DFT results

Calculations on Ni diffusion via vacancies in Ti in P6₃/mmc (on Ti's site, paired with a vacancy of Ti) with r²SCAN yield a magnetic moment of Ni (at the transition state) of 0.24 μB, a relaxation volume (at the transition state) of -12.4 Å³ and a shortest Ni-Ti distance (at the transition state) of 2.32 Å.